amorphous phase of InGaZnO4 (3 K/ps quench), In atom (with a share of the trapped electrons; neighbours O at 2.14, 2.19, 2.26 and 2.43 Å; nearest metal Ga at 2.67 Å; 2.54 Å from the defect) at interstitial H (charge -1; as a hydroxyl; nearest metals Ga at 2.4 Å, In at 2.5 Å, Zn at 2.6 Å, In at 2.6 Å and Ga at 3.5 Å); r2SCAN meta-GGA (remark: not checked against measurements; a learned potential made the glass; metals trap two of the electrons, and in HSE06 such forms are almost never as stable as charge +1; includes a lasting rearrangement of the glass; without the cell's charged background, about 0.2 eV higher per unit of positive charge; with the core hole its sign may differ); In 1s XPS binding energy shift (initial-state approximation) referenced to the mean of all In sites in the defect-free film: 0.38 eV; initial-state ΔBE(In 1s) vs. the same atom without the defect: 0.07 eV